DFT results

crystal	symmetry	method	shortest Sn–Br bond length [Å]	shortest In–Br bond length [Å]	shortest Tl–Br bond length [Å]
Tl3In3SnBr8	R-3m	r²SCAN+rVV10	3.01	3.27	3.29